Simulation summary

When the band of the antisymmetric Si-O stretch of O bonded to two Si (one mode per cell) at the reacting site before the step Si-O-H* + HfCl4 → Si-O-HfCl3* + HCl (earlier: SiCl4 binds at O-H and loses Cl as HCl, then H2O replaces the grafted group's Cl with OH, releasing HCl (three times)) on (101)-oriented alpha-cristobalite SiO2 with 4.9 Q3 Si-OH surface sites per nm² (in-plane cell area of 1.6 nm²) is calculated with PBEsol (remark: such values missed their lab check in r2SCAN+rVV10), the ν̃_harm is 1161 cm⁻¹.